Computed values

Formula, System, Functional, Remark, Result
non-crystalline HfO₂ with 6.7 surface OH groups per square nanometer, "reaction [C6H5N]H* + Y(MeCp)3 → [C6H5N]Y(MeCp)2* + MeCpH (Y(MeCp)3 = tris(methylcyclopentadienyl)yttrium) at a full inhibitor layer of aniline (bound by aniline + OH* → C6H6N* + H2O; 4.2 per nm²), less one molecule per cell,, 1.19 nm² cell, gas at 10 Pa", transition-state theory on r²SCAN+rVV10, not checked against measurements; an unconfirmed saddle; one patch of a glass that a learned potential made; the separated products may be too high; with estimated vibrations, "log10 of the site-normalised net rate (s⁻¹) at 150 °C, parallel reactions not considered -18.7; log10 of the site-normalised net rate (s⁻¹) at 250 °C, parallel reactions not considered -15.8; log10 of the site-normalised net rate (s⁻¹) at 350 °C, parallel reactions not considered -13.8"
bare TiN(100), "reaction NiCp2 → Ni(C5H5)* + C5H5* (NiCp2 = bis(cyclopentadienyl)nickel), 1.16 nm² cell, gas at 10 Pa", transition-state theory on rev-vdW-DF2//r²SCAN+rVV10, "this method missed its lab check on sticking probabilities; from a constrained structure, not a true saddle; the adsorbed molecule has a nearly broken bond; with estimated vibrations", "log10 of the site-normalised net rate (s⁻¹) at 150 °C, parallel reactions not considered 4.3; log10 of the site-normalised net rate (s⁻¹) at 250 °C, parallel reactions not considered 4.2; log10 of the site-normalised net rate (s⁻¹) at 350 °C, parallel reactions not considered 4.2; log10 of the site-normalised net rate (s⁻¹) at 450 °C, parallel reactions not considered 4.2"
clean W(110), "reaction C3H7O* + H2O → iPrOH + OH* at a full inhibitor layer of isopropanol (bound by iPrOH → C3H7O* + ½ H2; 4.0 per nm²), 1.48 nm² cell, gas at 10 Pa", transition-state theory on optB88-vdW//r²SCAN+rVV10, r2SCAN+rVV10 missed its lab check on layers' densities and losses; includes a rearrangement of the surface; the loss may only thin the layer; the top comes before the co-reactant splits, "log10 of the site-normalised net rate (s⁻¹) at 150 °C, parallel reactions not considered -1.8; log10 of the site-normalised net rate (s⁻¹) at 250 °C, parallel reactions not considered -0.2; log10 of the site-normalised net rate (s⁻¹) at 350 °C, parallel reactions not considered 0.8; log10 of the site-normalised net rate (s⁻¹) at 450 °C, parallel reactions not considered 1.3"
"disordered RuO2 layer on Ru(0001), with 3.8 OH per nm² (a model of ruthenium's native oxide)", "reaction AlMe2(OiPr) → C5H12AlO* + H* (by C-H scission; AlMe2(OiPr) = isopropoxodimethylaluminium), 1.57 nm² cell, gas at 10 Pa", transition-state theory on r²SCAN+rVV10, "this method missed its lab check on sticking probabilities; a by-product's leaving isn't counted; a lower, reacted state exists; a structure isn't fully relaxed; one patch of a glass that a learned potential made; other bonds change too; the adsorbed molecule has a nearly broken bond; the product can fall back, so it assumes a further step that takes 1 s; the reference surface relaxed to a lower form; with estimated vibrations", "log10 of the site-normalised net rate (s⁻¹) at 150 °C, parallel reactions not considered -9.9; log10 of the site-normalised net rate (s⁻¹) at 250 °C, parallel reactions not considered -5.5; log10 of the site-normalised net rate (s⁻¹) at 350 °C, parallel reactions not considered -3.2; log10 of the site-normalised net rate (s⁻¹) at 450 °C, parallel reactions not considered -2.6"
"Si₀.₅Ge₀.₅(100) with OH on the Si end and H on the Ge end of each dimer, placed on alternate sides of the row", "reaction MoO2Cl2 → MoO2Cl* + Cl* (opening one of the surface's Si-Ge bonds), 1.22 nm² cell, gas at 10 Pa", transition-state theory on r²SCAN+rVV10, "this method missed its lab check on sticking probabilities; a lower, reacted state exists; a structure isn't fully relaxed; its electronic state is in doubt; one random arrangement of the alloy; other bonds change too; the product can fall back, so it assumes a further step that takes 1 s; with estimated vibrations", "log10 of the site-normalised net rate (s⁻¹) at 150 °C, parallel reactions not considered -3.7; log10 of the site-normalised net rate (s⁻¹) at 250 °C, parallel reactions not considered -5.7; log10 of the site-normalised net rate (s⁻¹) at 350 °C, parallel reactions not considered -7.0; log10 of the site-normalised net rate (s⁻¹) at 450 °C, parallel reactions not considered -8.0"
"β-Si3N4(0001) with 6.0 OH and 6.0 NH per nm², carrying the product of Mo(cht)(CO)3 → Mo(cht)(CO)2* + CO", "reaction Mo(cht)(CO)2* + H2 → Mo(cht)(CO)(H2)* + CO, 1.50 nm² cell, gas at 10 Pa", transition-state theory on ωB97M-V//r²SCAN+rVV10, not checked against measurements; a lower path may exist; the precursor's own reaction is doubtful; the slab has a lower form, "log10 of the site-normalised net rate (s⁻¹) at 150 °C, parallel reactions not considered -14.1; log10 of the site-normalised net rate (s⁻¹) at 250 °C, parallel reactions not considered -10.8; log10 of the site-normalised net rate (s⁻¹) at 350 °C, parallel reactions not considered -8.6; log10 of the site-normalised net rate (s⁻¹) at 450 °C, parallel reactions not considered -7.0"
Ru(0001) with 1 ML of H in fcc hollow sites, "reaction MoOCl4 → MoOCl3* + Cl*, 1.01 nm² cell, gas at 10 Pa", transition-state theory on rev-vdW-DF2//r²SCAN+rVV10, "this method missed its lab check on sticking probabilities; another reaction may be faster; crowded by its periodic images; the adsorbed molecule is an ion; the product can fall back, so it assumes a further step that takes 1 s; the saddle may be that of another motion", "log10 of the site-normalised net rate (s⁻¹) at 150 °C, parallel reactions not considered -11.0; log10 of the site-normalised net rate (s⁻¹) at 250 °C, parallel reactions not considered -11.2; log10 of the site-normalised net rate (s⁻¹) at 350 °C, parallel reactions not considered -11.3; log10 of the site-normalised net rate (s⁻¹) at 450 °C, parallel reactions not considered -11.4"
Cu₂O(100) with 5.6 bridging OH per 100 Å² (model for the native oxide on copper), "reaction O-[C6H11]* + Ru(EtCp)2 → O-Ru(EtCp)* + [C6H11]EtCp (Ru(EtCp)2 = bis(ethylcyclopentadienyl)ruthenium) at a full inhibitor layer of 3-hexyne (bound by hexyne + H* → C6H11*; 2.8 per nm²), 1.43 nm² cell, gas at 10 Pa", transition-state theory on HSE06-D3(BJ)//r²SCAN+rVV10, "not checked against measurements; from a constrained structure, not a true saddle; the final products' energy is unknown; with estimated vibrations", "log10 of the site-normalised net rate (s⁻¹) at 150 °C, parallel reactions not considered -60.1; log10 of the site-normalised net rate (s⁻¹) at 250 °C, parallel reactions not considered -48.7; log10 of the site-normalised net rate (s⁻¹) at 350 °C, parallel reactions not considered -40.9"
hydroxylated rutile SnO₂(110) carrying 4.7 terminal OH per nm² and 4.7 bridging OH per nm², "reaction Ru(dmbd)(CO)3 → Ru(dmbd)(CO)2* + CO (Ru(dmbd)(CO)3 = tricarbonyl(2,3-dimethylbutadiene)ruthenium), 1.29 nm² cell, gas at 10 Pa", transition-state theory on r²SCAN+rVV10, this method missed its lab check on sticking probabilities; sensitive to the slab's thickness, "log10 of the site-normalised net rate (s⁻¹) at 150 °C, parallel reactions not considered -10.6; log10 of the site-normalised net rate (s⁻¹) at 250 °C, parallel reactions not considered -8.7; log10 of the site-normalised net rate (s⁻¹) at 350 °C, parallel reactions not considered -7.4; log10 of the site-normalised net rate (s⁻¹) at 450 °C, parallel reactions not considered -6.4"
α-cristobalite SiO2(101) with 4.9 OCH3 per nm², "reaction C-H* + RuO4 → C-(RuO4·H)*, 1.63 nm² cell, gas at 10 Pa", transition-state theory on ωB97M-V//r²SCAN+rVV10, r2SCAN+rVV10 missed its lab check on sticking probabilities; its electronic state is in doubt, "log10 of the site-normalised net rate (s⁻¹) at 150 °C, parallel reactions not considered -6.2; log10 of the site-normalised net rate (s⁻¹) at 250 °C, parallel reactions not considered -5.1; log10 of the site-normalised net rate (s⁻¹) at 350 °C, parallel reactions not considered -4.3; log10 of the site-normalised net rate (s⁻¹) at 450 °C, parallel reactions not considered -3.7"
clean Cu(111), "reaction AlHMe2 → AlMe2* + H* (AlHMe2 = hydridodimethylaluminium) at a full inhibitor layer of butanethiol (bound by BuSH → C4H9S* + ½ H2; 6.1 per nm²), less one molecule per cell,, 1.48 nm² cell, gas at 10 Pa", transition-state theory on rev-vdW-DF2//r²SCAN+rVV10, not checked against measurements; assumes that the H is carried off; with estimated vibrations, "log10 of the site-normalised net rate (s⁻¹) at 150 °C, parallel reactions not considered 4.5; log10 of the site-normalised net rate (s⁻¹) at 250 °C, parallel reactions not considered 4.5; log10 of the site-normalised net rate (s⁻¹) at 350 °C, parallel reactions not considered 4.4"
"AlN(0001), with NH2 on three in four of the top Al atoms and NH3 on the rest, carrying the product of N-H* + Ru(acac)3 → N-Ru(acac)2* + Hacac", "reaction Ru(acac)2* + H2 → RuH(acac)* + Hacac, 1.00 nm² cell, gas at 10 Pa", transition-state theory on rev-vdW-DF2//r²SCAN+rVV10, not checked against measurements; a lower path may exist; the polar slab has an unscreened field; the precursor's own reaction is doubtful, "log10 of the site-normalised net rate (s⁻¹) at 150 °C, parallel reactions not considered -9.6; log10 of the site-normalised net rate (s⁻¹) at 250 °C, parallel reactions not considered -7.3; log10 of the site-normalised net rate (s⁻¹) at 350 °C, parallel reactions not considered -5.8; log10 of the site-normalised net rate (s⁻¹) at 450 °C, parallel reactions not considered -4.7"
non-crystalline Al₂O₃ with 7.2 surface OH groups per square nanometer, "reaction SiMe2(NMe2)2 → SiMe2(NMe2)* + NMe2* (with one of the surface's OH pulled off it and onto the Si in the product's settled form, so that the unit has no bond to the surface; SiMe2(NMe2)2 = bis(dimethylamino)dimethylsilane), 1.11 nm² cell, gas at 10 Pa", transition-state theory on HSE06-D3(BJ)//r²SCAN+rVV10, "r2SCAN+rVV10 missed its lab check on sticking probabilities; a product has no bond to the surface, and might desorb; one patch of a glass that a learned potential made; other bonds change too; the product can fall back, so it assumes a further step that takes 1 s; the saddle covers only part of the step; the slab has a lower form; with estimated vibrations", "log10 of the site-normalised net rate (s⁻¹) at 150 °C, parallel reactions not considered -10.2; log10 of the site-normalised net rate (s⁻¹) at 250 °C, parallel reactions not considered -9.3; log10 of the site-normalised net rate (s⁻¹) at 350 °C, parallel reactions not considered -8.7; log10 of the site-normalised net rate (s⁻¹) at 450 °C, parallel reactions not considered -8.3"
clean Mo(110), "reaction MoO2Cl2 → MoOCl2* + O* at a full inhibitor layer of CF3C2H4SH (bound by CF3C2H4SH → C3H4SF3* + ½ H2; 5.9 per nm²), less one molecule per cell,, 1.54 nm² cell, gas at 10 Pa", transition-state theory on rev-vdW-DF2//r²SCAN+rVV10, "not checked against measurements; from a constrained structure, not a true saddle; other bonds change too; the inhibitors move aside, over an unknown barrier; the reference layer relaxed to a lower form; the top may be a constrained point on the way into the layer; with estimated vibrations", "log10 of the site-normalised net rate (s⁻¹) at 250 °C, parallel reactions not considered -8.7; log10 of the site-normalised net rate (s⁻¹) at 400 °C, parallel reactions not considered -6.9; log10 of the site-normalised net rate (s⁻¹) at 550 °C, parallel reactions not considered -5.6"
"amorphous WO3 with 4.1 OH per nm² (a model of tungsten's native oxide), carrying the product of O-H* + MoCl5 → O-MoCl4* + HCl", "reaction MoCl4* + H2 → MoHCl3* + HCl, 1.46 nm² cell, gas at 10 Pa", transition-state theory on optB88-vdW//r²SCAN+rVV10, not checked against measurements; one patch of a glass that a learned potential made; the precursor's own reaction is doubtful, "log10 of the site-normalised net rate (s⁻¹) at 150 °C, parallel reactions not considered -9.6; log10 of the site-normalised net rate (s⁻¹) at 250 °C, parallel reactions not considered -7.2; log10 of the site-normalised net rate (s⁻¹) at 350 °C, parallel reactions not considered -5.5; log10 of the site-normalised net rate (s⁻¹) at 450 °C, parallel reactions not considered -4.3"
bare Pt(111), "reaction Hf(NMe2)4 → C8H23HfN4* + H* (by C-H scission; Hf(NMe2)4 = tetrakis(dimethylamido)hafnium) at a full inhibitor layer of butylphosphonic acid (bound by BuPO3H2 → PC4H10O3* + ½ H2; 4.8 per nm²), 1.67 nm² cell, gas at 10 Pa", transition-state theory on rev-vdW-DF2//r²SCAN+rVV10, "not checked against measurements; from a constrained structure, not a true saddle; its electronic state is in doubt; other bonds change too; the final products' energy is unknown; with estimated vibrations", "log10 of the site-normalised net rate (s⁻¹) at 150 °C, parallel reactions not considered -72.7; log10 of the site-normalised net rate (s⁻¹) at 250 °C, parallel reactions not considered -60.0; log10 of the site-normalised net rate (s⁻¹) at 350 °C, parallel reactions not considered -51.3"